Computed values

r2SCAN predicts that triclinic ZnHf2Zr3Ta2O16 [P1] has a heat of formation of -3.36 eV atom⁻¹.